Calculated properties

Compound  Symmetry  Case  Functional  Remark  Result
zirconium monochloride (ZrCl)  -  2D form  r2SCAN+rVV10  doubtful  electronic density of states near the Fermi level (within about 0.2 eV) 0.198 states/eV per atom
InGaAl4P2As4  Pmm2  superlattice, 1/1 stacking  PBE  -  mass density 3.850 g/cm3; nearest-neighbor distance averaged over all atoms 2.433 Å; lattice constant a 4.056 Å; b-axis length 12.15 Å; c-axis lattice parameter 5.722 Å; average distance from Ga to its 4 nearest neighbors 2.472 Å